Computed values

Calculations on monoclinic ZnHgCdSe3 (space group Cm, monoclinic) with r2SCAN meta-GGA yield a heat of formation of -0.61 eV atom⁻¹.
Calculations on a two-dimensional structure of monoclinic Sn2TaS2Se4 (space group C2/m, monoclinic) (1-layer) with r²SCAN+D3(BJ) yield a heat of formation of -0.53 eV atom⁻¹.
Calculations on Mn2Fe10CoNi (space group Amm2) with r2SCAN meta-GGA (remark: doubtful: it includes the strain energy of another functional's geometry) yield a heat of formation of 0.23 eV atom⁻¹.
Calculations on monoclinic Ba6O5F (space group C2/m, monoclinic) with SevenNet-0 (machine-learned potential) yield a heat of formation of -2.64 eV atom⁻¹.
With DFT-LDA, we obtain for monoclinic Al2Sc3YN6 (space group Cm, monoclinic) (remark: doubtful: it includes the strain energy of another functional's geometry) a heat of formation of -2.13 eV atom⁻¹.
With MACE-MPA-0 (machine-learned potential), we obtain for trigonal Bi2NdLi3 (space group P-3m1, trigonal) a heat of formation of -0.71 eV atom⁻¹.
With PET-OMat-S (machine-learned potential), we obtain for orthorhombic Au3AgTi2 (space group Imma, orthorhombic) a heat of formation of -0.29 eV atom⁻¹.
Calculations on monoclinic VB3 (space group C2/m, monoclinic) with revTPSS (remark: doubtful: it includes the strain energy of another functional's geometry) yield a heat of formation of -0.57 eV atom⁻¹.
With PET-OMat-S (machine-learned potential), we obtain for monoclinic Tl2Se5 (space group C2/m, monoclinic) a heat of formation of -0.17 eV atom⁻¹.
With r2SCAN meta-GGA, we obtain for trigonal SnYCsCl6 (space group P312, trigonal) (remark: doubtful: it includes the strain energy of another functional's geometry) a heat of formation of -2.09 eV atom⁻¹.
Calculations on rhombohedral CdRb3KP2 (space group R3m, rhombohedral) with DFT (PBEsol) yield a heat of formation of -0.31 eV atom⁻¹.
With WC, we obtain for Nb2Mo2CN3 (space group P2/m) (remark: doubtful: it includes the strain energy of another functional's geometry) a heat of formation of -0.96 eV atom⁻¹.
Calculations on monoclinic Cr5W (space group C2/m, monoclinic) with HSE06 hybrid DFT (remark: doubtful: it includes the strain energy of another functional's geometry) yield a heat of formation of 0.91 eV atom⁻¹.
Calculations on monoclinic SnSi2N4 (space group Pm, monoclinic) with DFT-LDA (remark: doubtful: it includes the strain energy of another functional's geometry) yield a heat of formation of -0.88 eV atom⁻¹.
With MACE-MPA-0 (machine-learned potential), we obtain for a sheet of HfBiTe (space group R-3m) (1 layer) (remark: doubtful: it includes the strain energy of another functional's geometry) a heat of formation of -0.37 eV atom⁻¹.
With HSE06 hybrid DFT, we obtain for cubic AlMg3Pd4 (space group Im-3m, cubic) (remark: doubtful: it includes the strain energy of another functional's geometry) a heat of formation of -0.92 eV atom⁻¹.
Calculations on tetragonal ZnPdSrGe2 (space group I-4m2, tetragonal) with MACE-MPA-0 (machine-learned potential) yield a heat of formation of -0.56 eV atom⁻¹.
With DFT (PBEsol), we obtain for trigonal HgCd3S2Te2 (space group P3m1, trigonal) a heat of formation of -0.39 eV atom⁻¹.
With HSE06 hybrid DFT, we obtain for orthorhombic SnNb5 (space group Cmmm, orthorhombic) (remark: doubtful: it includes the strain energy of another functional's geometry) a heat of formation of -0.17 eV atom⁻¹.
Calculations on orthorhombic NiCoTi2 (space group Amm2, orthorhombic) with optB88-vdW (remark: doubtful: it includes the strain energy of another functional's geometry) yield a heat of formation of -0.42 eV atom⁻¹.
With r2SCAN meta-GGA, we obtain for monoclinic HgCd3MgO5 (space group Cm, monoclinic) a heat of formation of -1.36 eV atom⁻¹.
With PET-OMat-S (machine-learned potential), we obtain for Mg2Cd4Te3Se3 (space group P1) a heat of formation of -0.71 eV atom⁻¹.
Calculations on hexagonal AuZnAg2Rh2Y6Mg6 (space group P-6, hexagonal) with PET-MAD-S 1.6 (machine-learned potential) yield a heat of formation of -0.51 eV atom⁻¹.
With rVV10, we obtain for Zr3VTe8 (space group R-3m) a heat of formation of -0.65 eV atom⁻¹.
With WC, we obtain for hexagonal AlAgY (space group P-62m, hexagonal) (remark: doubtful: it includes the strain energy of another functional's geometry) a heat of formation of -0.46 eV atom⁻¹.
Calculations on orthorhombic PdLaSi2 (space group Cmcm, orthorhombic) with r2SCAN meta-GGA yield a heat of formation of -0.90 eV atom⁻¹.
Calculations on triclinic Cd2Mg2AsSe2I (space group P1, triclinic) with rSCAN (remark: doubtful: it includes the strain energy of another functional's geometry) yield a heat of formation of -0.88 eV atom⁻¹.
With r2SCAN meta-GGA, we obtain for orthorhombic Al6Pd4NbHf5 (space group Amm2, orthorhombic) a heat of formation of -0.51 eV atom⁻¹.
With SG4, we obtain for orthorhombic Au3InAg12 (space group Fmm2, orthorhombic) (remark: doubtful: it includes the strain energy of another functional's geometry) a heat of formation of -0.04 eV atom⁻¹.
Calculations on Ga5AlP2As4 (space group Cm) with HSE06 hybrid DFT (remark: doubtful: it includes the strain energy of another functional's geometry) yield a heat of formation of -0.51 eV atom⁻¹.
With MS-PBEl, we obtain for CaLa2Ni2 (space group Cmmm) (remark: doubtful: it includes the strain energy of another functional's geometry) a heat of formation of -0.22 eV atom⁻¹.
With HSE06 hybrid DFT, we obtain for orthorhombic SnW2Ta (space group Ama2, orthorhombic) (remark: doubtful: it includes the strain energy of another functional's geometry) a heat of formation of 0.14 eV atom⁻¹.